At the r2SCAN+U level, BaEr2CoO5 (Pnma, no. 62) shows a 5p-projected electron count per Ba site in the occupied bands of 5.8, a centre of gravity of the occupied Ba 5p states with respect to the top of the valence band of -11.56 eV, a 5d-projected electron count per Er site in the occupied bands of 1.3, a centre of gravity of the occupied Er 5d states with respect to the top of the valence band of -3.22 eV, a 3d-projected electron count per Co site in the occupied bands of 7.2 and a centre of gravity of the occupied Co 3d states with respect to the top of the valence band of -2.92 eV. According to r2SCAN+U, BaCeTi2O5 (P4/mmm) has a 5p-projected electron count per Ba site in the occupied bands of 5.9, a centre of gravity of the occupied Ba 5p states with respect to the Fermi energy of -14.02 eV, a 5d-projected electron count per Ce site in the occupied bands of 1.6, a centre of gravity of the occupied Ce 5d states with respect to the Fermi energy of -4.35 eV, a 4f-projected electron count per Ce site in the occupied bands of 1.2 and a centre of gravity of the occupied Ce 4f states with respect to the Fermi energy of -1.13 eV. According to r2SCAN, Ca3Pd4 (R-3) has a 4d-projected electron count per Pd site in the occupied bands of 9.7 and a centre of gravity of the occupied Pd 4d states with respect to the Fermi energy of -2.51 eV. At the r2SCAN level, CeIrGeH (P-6m2, no. 187) shows a 5d-projected electron count per Ce site in the occupied bands of 2.3, a centre of gravity of the occupied Ce 5d states with respect to the Fermi energy of -3.19 eV, a 4f-projected electron count per Ce site in the occupied bands of 1.1, a centre of gravity of the occupied Ce 4f states with respect to the Fermi energy of -0.79 eV, a 5d-projected electron count per Ir site in the occupied bands of 8.0 and a centre of gravity of the occupied Ir 5d states with respect to the Fermi energy of -2.93 eV. According to r2SCAN, Ru2HfSi (Cmcm, no. 63) has a 4d-projected electron count per Ru site in the occupied bands of 7.4, a centre of gravity of the occupied Ru 4d states with respect to the Fermi energy of -2.76 eV, a 5d-projected electron count per Hf site in the occupied bands of 2.9, a centre of gravity of the occupied Hf 5d states with respect to the Fermi energy of -2.86 eV, a 3p-projected electron count per Si site in the occupied bands of 2.7 and a centre of gravity of the occupied Si 3p states with respect to the Fermi energy of -4.36 eV. At the r2SCAN level, ScPtGaGe (C2/m, no. 12) shows a 4p-projected electron count per Ga site in the occupied bands of 2.3, a centre of gravity of the occupied Ga 4p states with respect to the Fermi energy of -4.09 eV, a 4s-projected electron count per Ge site in the occupied bands of 1.4, a centre of gravity of the occupied Ge 4s states with respect to the Fermi energy of -9.71 eV, a 4p-projected electron count per Ge site in the occupied bands of 2.9 and a centre of gravity of the occupied Ge 4p states with respect to the Fermi energy of -4.46 eV. According to r2SCAN, CaAgAs (Pnma, no. 62) has a 4d-projected electron count per Ag site in the occupied bands of 9.9, a centre of gravity of the occupied Ag 4d states with respect to the top of the valence band of -5.19 eV, a 4s-projected electron count per As site in the occupied bands of 1.8, a centre of gravity of the occupied As 4s states with respect to the top of the valence band of -11.21 eV, a 4p-projected electron count per As site in the occupied bands of 4.7 and a centre of gravity of the occupied As 4p states with respect to the top of the valence band of -2.84 eV. At the r2SCAN level, Zr2GaP (P2_1/m, no. 11) shows a 4d-projected electron count per Zr site in the occupied bands of 3.2, a centre of gravity of the occupied Zr 4d states with respect to the Fermi energy of -2.52 eV, a 4s-projected electron count per Ga site in the occupied bands of 1.1, a centre of gravity of the occupied Ga 4s states with respect to the Fermi energy of -7.10 eV, a 4p-projected electron count per Ga site in the occupied bands of 2.2 and a centre of gravity of the occupied Ga 4p states with respect to the Fermi energy of -3.43 eV. According to r2SCAN, Rh3PdGa4 (Pmmm, no. 47) has a 4p-projected electron count per Ga site in the occupied bands of 2.1 and a centre of gravity of the occupied Ga 4p states with respect to the Fermi energy of -4.79 eV. At the r2SCAN+rVV10 level, C10H10Br4Cl2N2O2U (P-1, no. 2) shows a 2p-projected electron count per N site in the occupied bands of 3.5, a centre of gravity of the occupied N 2p states with respect to the top of the valence band of -7.01 eV, a 1s-projected electron count per H site in the occupied bands of 0.6, a centre of gravity of the occupied H 1s states with respect to the top of the valence band of -6.33 eV, a 6d-projected electron count per U site in the occupied bands of 1.9 and a centre of gravity of the occupied U 6d states with respect to the top of the valence band of -2.57 eV. According to r2SCAN, CaRhIn4 (Cmcm, no. 63) has a 4d-projected electron count per Rh site in the occupied bands of 8.5, a centre of gravity of the occupied Rh 4d states with respect to the Fermi energy of -2.21 eV, a 5s-projected electron count per In site in the occupied bands of 1.2, a centre of gravity of the occupied In 5s states with respect to the Fermi energy of -5.48 eV, a 5p-projected electron count per In site in the occupied bands of 2.1 and a centre of gravity of the occupied In 5p states with respect to the Fermi energy of -2.93 eV. At the r2SCAN level, Cs3AcTa2O8 (P-3m1) shows a 5p-projected electron count per Cs site in the occupied bands of 5.9, a centre of gravity of the occupied Cs 5p states with respect to the top of the valence band of -6.46 eV, a 6d-projected electron count per Ac site in the occupied bands of 1.1, a centre of gravity of the occupied Ac 6d states with respect to the top of the valence band of -2.22 eV, a 5f-projected electron count per Ac site in the occupied bands of 0.5 and a centre of gravity of the occupied Ac 5f states with respect to the top of the valence band of -1.64 eV.